Simulation summary

SiC in P6₃mc, No. 186, substitutional C on the Si site at the C core of the 90° Shockley partial on the basal plane, 4H polytype, Burgers vector 1/3⟨1-100⟩, line along ⟨11-20⟩, glide plane (0001), core structure: glide set, with the single-period reconstruction, one defect per 12.3 Å of line by HSE06 on r2SCAN geometries (remark: the same calculation in r2SCAN missed its lab check in Si) → binding energy to the dislocation (positive = attractive) at a Fermi level 0.51 eV above the VBM 1.12 eV, binding energy to the dislocation (positive = attractive) at a Fermi level 2.61 eV above the VBM 1.02 eV